r2SCAN+rVV10 gives the band of the Hf-O stretch of OH bonded to Hf (the higher in wavenumber of 2 such; one mode per cell) at the reacting site after the step O-HfCl2(OH)* + H2O → O-HfCl(OH)2* + HCl (earlier: HfCl4 binds at O-H and loses Cl as HCl, then H2O replaces the grafted group's Cl with OH, releasing HCl) on α-cristobalite SiO2(101) with 4.9 single silanols per nm² (1.6 nm² cell) (remark: not checked against measurements; the product may have lower forms; less sure, as it couples to atoms that were held) an I_IR per cell (E ⊥ surface) of 78 km/mol.